DFT results

copper thiophosphate (space group Pmn21) / HSE06 / calculated band gap 2.25 eV
Li3BP2O8 (space group P-1) / r2SCAN / density 2.64 g/cm³ / energy above competing phases 12 meV/atom / cohesive energy 5.42 eV/atom [experimental value: density = 2.637 g/cm³ (triclinic, X-ray density)]
BaNi2Zn9 (space group I41/amd), (110) slab, NSP calculation / r2SCAN / surface energy 1.03 J/m2
Ta6Co16Ge7 (space group Fm-3m) / r2SCAN+DMFT at 600 K with a fixed double counting / magnetic ions' share of the states at the poorer edge of the gap by DMFT, taken as 0 if there is no gap or a wide band sets it 0.00 %
KTm2Ag3Se5 (space group Cmcm) / r2SCAN+rVV10 / density 6.73 g/cm³
ScHfSi2 (space group Amm2) / r2SCAN / magnetic moment 0.00 μB/atom
Co13Ni3 (space group Amm2) / r2SCAN / largest atomic moment 1.94 μB / magnetisation 1.74 T / size of the spin polarisation at Fermi level 65 % / lead of parallel spins over the best other order 137 meV per magnetic atom
Al2SbP (space group I-42d) / r2SCAN+rVV10 / shear modulus 41 GPa / Young's modulus 103 GPa